Task: estimate the r2SCAN+rVV10 result for the etch step (*O)2Si(CH3)2 + H2O(g) → (*O)2Si(CH3)(OH) + CH4(g) (H2O replacing CH3) on a-SiO2 with 4.1 Si-CH3 groups/nm² (Si center, neighbors before reaction O (1.64 Å), O (1.65 Å), C (1.84 Å) and C (1.85 Å), scission of the 1.85 Å bond, 1.45 nm² cell) (remark: may include the release of crowding strain; one patch of a glass that a learned potential made; one site of one small amorphous model).
Answer: product Si-O bond length (new bond) 1.63 Å

Q: What does r2SCAN+rVV10 give for the etch step (*Si)2(*SiF)SiF + H2O(g) → (*Si)2SiF(OH) + *SiHF (H2O breaking the Si-Si dimer bond) on Si(100)-(2×1), with one F on each dimer atom (1.18 nm² cell)?
A: The product Si-O bond length (new bond) is 1.63 Å and the product Si-H bond length (new bond) is 1.47 Å.